First-principles data

Calculations on O-vacancy defect near the interface of an amorphous HfO₂ film on amorphous In₃GaZn₂O₈ (1.2 Å into the amorphous HfO2 from interface 2, total charge +1, reaction: H in the O vacancy → the vacancy + H on a nearby anion) with HSE06 (remark: one path at one site in one model; not checked against measurements) yield a barrier for the forward reaction of 1.78 eV.

With r2SCAN, we obtain for a Si dangling bond (backed by two N and one O) near the interface of Si4O5N2 on Si(001) (4.1 Å into the amorphous Si4O5N2 from interface 1, total charge 0, reaction: Si-H + H′2 → Si-H′ + HH′) (remark: one path at one site in one model; not checked against measurements) a barrier for the forward reaction of 1.91 eV, an Ea,rev of 3.02 eV and a total-energy change from initial to final state of -1.10 eV.